Computed values

formula & space group & case & method & remark & result \\
\hline
MgSe$_2$Zn & Pna2$_1$ & Se$_{Zn}$ defect & r2SCAN+rVV10 with HSE06 band edges & - & zero-phonon energy for hole capture at a centre of charge -2 1.80 eV; relaxation energy E$_{rel}$ (hole capture, initial charge -2) 0.41 eV; average vibrational quantum for hole capture by a center of charge -2 23 meV; lower-bound estimate of the Huang–Rhys parameter S for hole trapping in charge state -2 17.8; ΔE$_b$ (classical, nonradiative hole capture, q = -2) 1.19 eV; emission peak energy for radiative hole capture in charge state -2 1.39 eV \\
Bi$_2$Ge$_2$O$_7$ & C2/m & (001) surface plane, terminated by a half-occupied layer of Bi over 3 O, from the bulk band edges & r2SCAN & - & valence band maximum below the vacuum level 4.10 eV \\
H$_4$Rb$_2$Zn & Pnma & (001) surface plane, terminated by Rb over 2 H, from the bulk band edges & r2SCAN & - & valence band maximum below the vacuum level 4.33 eV \\
rhombohedral DyFO & - & C$_{O}$ defect, in the growth limit that most favours this defect & r2SCAN with HSE06 band edges & further charges may be stable & formation energy with the Fermi level at midgap 4.02 eV \\
AlB$_3$Ba$_3$O$_9$ & R$\bar{3}$ & Vac$_{B}$ defect & r2SCAN with HSE06 band edges & - & E(1-/3-) - E$_{VBM}$ 3.14 eV; E$_{CBM}$ - E(1-/3-) 3.20 eV \\
In$_2$S$_3$Si & P$\bar{1}$ & - & HSE06 & - & computed band gap of the monolayer 2.88 eV \\
EuBi2O4Br & P4/mmm & (001) surface, ending in half a plane of Br over Bi, from the bulk band edges & HSE06 & - & valence band maximum below the vacuum level 7.43 eV \\
BaCaTe4 & P4/nbm & Te vacancy, in the growth that favours it most & r2SCAN+rVV10 with HSE06 band edges & - & formation energy with the Fermi level at midgap 0.86 eV \\
DyCo(CN)6 & P63/mmc & (10-10) surface, ending in 2 N over Dy & r2SCAN & - & change in distance of the outermost N atoms from the slab midplane on relaxation 0.29 Å \\
Be$_2$Se$_3$Zn & Cc & (33$\bar{1}$) surface plane, terminated by Se over ZnBe$_2$Se$_2$, from the bulk band edges & r2SCAN & - & E$_{vac}$ − E$_{CBM}$ 2.98 eV \\
Ca$_2$GaInN$_2$ & P4mm & (100) surface plane, terminated by a half-occupied layer of CaInN over CaGaN & r2SCAN & - & change in distance of the outermost Ca atoms from the slab midplane on relaxation -0.18 Å; change in distance of the outermost In atoms from the slab midplane on relaxation 0.07 Å; change in distance of the outermost N atoms from the slab midplane on relaxation -0.32 Å \\
CdSb-type SbZn & - & (001) surface plane, terminated by Zn over Sb, from the bulk band edges & HSE06 & - & valence band maximum below the vacuum level 4.53 eV \\
H$_6$K$_2$O$_6$Pb & R$\bar{3}$ & K$_{i}$ defect & r2SCAN with HSE06 band edges & - & number of unpaired electrons (q = +1) 0.00; number of unpaired electrons (q = 0) 1 \\
MnPt & P4/mmm & Ni in dilute solid solution & r2SCAN & it replaces Pt; with a chemical potential of -1.32 eV for the replaced atom & dissolution energy from the elemental solute -0.28 eV \\
SiC & - & P migration by the interstitial mechanism, 3C, charge +3 & RPA+ on HSE06's orbitals & In r2SCAN a form with the displaced host atom further from the guest, or the host further rearranged, lies up to 0.5 eV below the lowest compact form; this method missed its lab check & activation energy for 3D migration 1.73 eV \\
2H-AgInO2 & P63/mmc & (11-20) surface, ending in AgInO2 over AgInO2, from the bulk band edges & HSE06 & - & valence band maximum below the vacuum level 5.78 eV \\
BiMgSbSr$_2$ & Cmc2$_1$ & Vac$_{Sr}$ defect, 4a (0, 0.03, 0) & r2SCAN+rVV10 with HSE06 band edges & - & E(0/1-) - E$_{VBM}$ 0.03 eV; E$_{CBM}$ - E(0/1-) 1.15 eV; E(1-/2-) - E$_{VBM}$ 0.10 eV; E$_{CBM}$ - E(1-/2-) 1.08 eV \\
MgO & Fm-3m & Li on Mg's site next to a vacancy of O & HSE06 & - & complex binding energy for E$_F$ at the VBM (positive = bound) 0.99 eV; complex binding energy for E$_F$ at midgap (positive = bound) 0.72 eV; complex binding energy for E$_F$ at the CBM (positive = bound) 0.04 eV; complex binding energy for neutral defects (positive = bound) 4.12 eV \\
AgGaMg$_2$Te$_4$ & I$\bar{4}$2m & Li$_{Mg}$ defect & r2SCAN+rVV10 with HSE06 band edges & further charges may be stable & E(0/1-) - E$_{VBM}$ 0.34 eV; E$_{CBM}$ - E(0/1-) 1.84 eV \\
zinc-blende CdTe & - & interstitial Al diffusion, q=+1 & HSE06 & In earlier runs, with structures that HSE06 relaxed itself, its barrier was 0.68 eV, so r2SCAN's may not suit this or the later methods; this method missed its lab check & activation energy for 3D migration 0.43 eV \\
HfI$_4$ & C2/c & Vac$_{Hf}$ defect & r2SCAN+rVV10 with HSE06 band edges & - & zero-phonon line for electron capture in charge state -1 1.18 eV; lattice reorganization energy λ (e⁻ capture, initial q = -1) 0.75 eV; average vibrational quantum for electron capture by a centre of charge -1 13 meV; lower-bound estimate of the Huang–Rhys parameter S for electron trapping in charge state -1 59.5; classical NMP barrier (e⁻ capture, initial charge state -1) 0.06 eV \\
pyrochlore-type O$_7$Sc$_2$Si$_2$ & - & Vac$_{O}$ defect, Wyck. 48f, x/a = 0.43, y/b = 0.12, z/c = 0.12 & r2SCAN with HSE06 band edges & further charges may be stable & E(2+/1+) - E$_{VBM}$ 4.07 eV; E$_{CBM}$ - E(2+/1+) 1.61 eV; E(1+/0) - E$_{VBM}$ 4.08 eV; E$_{CBM}$ - E(1+/0) 1.60 eV \\
Mg$_2$N$_2$Sr & P$\bar{3}$m1 & H$_{i}$ defect & r2SCAN with HSE06 band edges & further charges may be stable & E(1+/1-) - E$_{VBM}$ 2.25 eV; E$_{CBM}$ - E(1+/1-) 0.66 eV \\
O$_5$Sb$_2$V & Pnma & (011) surface plane, terminated by O over Sb, O and VO & r2SCAN+U & - & change in distance of the outermost O atoms from the slab midplane on relaxation -0.06 Å \\
diamond cubic Si & Fd$\bar{3}$m & (C$_{i}$–B$_{Si}$) defect complex & HSE06 & - & complex binding energy for E$_F$ at the VBM (positive = bound) 1.97 eV; complex binding energy for E$_F$ at midgap (positive = bound) 1.58 eV; complex binding energy for E$_F$ at the CBM (positive = bound) 0.89 eV; complex binding energy for neutral defects (positive = bound) 2.15 eV \\
Al$_5$Bi$_3$O$_{12}$ & Ia$\bar{3}$d & O$_{i}$ defect & HSE06 & - & E(0/2-) - E$_{VBM}$ 1.40 eV; E$_{CBM}$ - E(0/2-) 2.96 eV \\
Mg4VN4 & P-1 & (010) surface, ending in Mg over Mg and 2 N, from the bulk band edges & HSE06 & - & E$_{vac}$ − E$_{CBM}$ 4.09 eV \\
Sb4Se3S3 & Pmc21 & (001) surface, ending in Se over Sb, from the bulk band edges & HSE06 & - & E$_{vac}$ − E$_{CBM}$ 4.00 eV \\
Ni2TaAl & Fm-3m & (100) surface, ending in TaAl over 2 Ni & r2SCAN & - & work function 4.25 eV \\
S$_4$Y$_2$Zn & Pnma & F$_{S}$ defect, 4c site at fractional coordinates (0.07, 0.25, 0.74), growth optimized for forming this defect & r2SCAN with HSE06 band edges & - & E$_{form}$ at the VBM (q = +1) -0.99 eV; E$_{form}$ at the VBM (q = 0) 2.16 eV; E$_{form}$ at the VBM (q = -1) 4.84 eV; E$_{form}$ at the VBM (q = -2) 8.32 eV; E$_{form}$ at the VBM (q = -3) 12.20 eV \\
GaPt$_2$SbZr$_2$ & I$\bar{4}$2d & As$_{Sb}$ defect, in the growth limit that most favours this defect & r2SCAN with HSE06 band edges & - & E$_{form}$ at the VBM (q = 0) 0.26 eV \\
GaInO$_4$Zn & P2/m & (H$_{i}$–F$_{i}$) defect complex, ordered alloy structure & r2SCAN & - & E(1+/0) - E$_{VBM}$ -0.17 eV \\